DD-PBE0 on HSE06 geometries gives the Mg_C-O_C associate in diamond (C) (charge +1, spin 3/2, about Cs symmetry, nucleus: C with 4 C at 1.52 to 1.55 Å, 5.38 Å from the atom with the most spin, mean of 2 alike) (remark: the ground state is unsure) an isotropic ¹³C hyperfine coupling a of 9.04 MHz, an axial ¹³C hyperfine coupling b (A∥ = a + 2b) of 1.76 MHz and a net spin on the atom (in its Voronoi cell) of 0.038 electrons. r2SCAN on HSE06 geometries gives the Al_Si-Al_Si associate in 4H-SiC (#186) (4H polytype, charge 0, spin 1, on the quasi-cubic site of Si and the quasi-cubic site of Si, about Cs symmetry, nucleus: C with 2 Si at 1.83 to 1.84 Å and 2 Al at 1.98 to 1.99 Å, with the most spin) (remark: the ground state is unsure; probably depends on the cell's size; in a test radical the isotropic part was over 25% off the all-electron value) an isotropic ¹³C hyperfine coupling a of 17.1 MHz and an axial ¹³C hyperfine coupling b (A∥ = a + 2b) of 10.3 MHz.